Simulation summary

compound & symmetry & system & method & remark & energy relative to the unstrained cell [meV/atom] & mean in-plane stress, positive in tension [GPa] \\
\hline
Ge4Se3Te & Pm & -1.2% biaxial strain in the (001) plane & r2SCAN+rVV10 & - & 2.228 & -1.131 \\
1T-platinum disulphide & P$\bar{3}$m1, #164 & -3.6% biaxial strain in the (0001) plane & LDA & doubtful: it relaxed to a cell whose proportions differ from the given one's by over 8% & 37.05 & -9.415 \\